Crystal & Case & Theory & Remark & Result \\
\hline
bare Ru(0001) & H2O adsorbed on a full inhibitor layer of pivalic acid (bound by tBuCOOH → C5H9O2* + ½ H2; 3.8 per nm²), 1.57 nm² cell & r2SCAN+rVV10 & this method missed its lab check on layers' densities and losses & molecular adsorption energy, E(surface + molecule) − E(surface) − E(molecule) -1.09 eV \\
clean W(110) & Hf(NO3)4 adsorbed on a full inhibitor layer of butanethiol (bound by BuSH → C4H9S* + ½ H2; 6.1 per nm²), less one molecule per cell,, 1.48 nm² supercell & transition-state theory on rev-vdW-DF2//r2SCAN+rVV10 & not checked against measurements; the adsorbed precursor is ionized, so this holds only at about one per cell; the reference layer relaxed to a lower form; with estimated vibrations & Arrhenius E_des for intact molecular desorption at 250 °C 0.88 eV; log10 k_des (k_des in s⁻¹) for desorption of the intact molecule at 150 °C 7.1; log10 k_des (k_des in s⁻¹) for desorption of the intact molecule at 250 °C 9.1; log10 k_des (k_des in s⁻¹) for desorption of the intact molecule at 350 °C 10.5 \\